1. monoclinic ordered Sn0.125Ge0.6875Si0.1875 in No. 6, Al_Ge defect (site 1 of 11), Al doping level: 4.55%: PBEsol calculated energy gap between occupied and unoccupied states 0.000 eV
2. nevskite (bismuth monoselenide), Nb_Bi defect (site 1 of 3), site fraction 1/18: HSE12 (remark: doubtful: the moment doesn't fit the electron count, so bands are partly filled on this k-mesh) calculated energy gap between occupied and unoccupied states 0.000 eV, total spin magnetic moment of the cell 1.5 μB, largest on-site spin moment 1.577 μB
3. trigonal SnGe8Si3 in No. 156, As_Ge defect (site 1 of 8), site fraction 1/32: r2SCAN+rVV10 calculated energy gap between occupied and unoccupied states 0.000 eV
4. trigonal VBaKF6 in No. 156, neutral Cu_i defect, supercell of 27 atoms: HSE06 calculated energy gap between occupied and unoccupied states 0.783 eV, total spin magnetic moment of the cell 7 μB, largest on-site spin moment 2.035 μB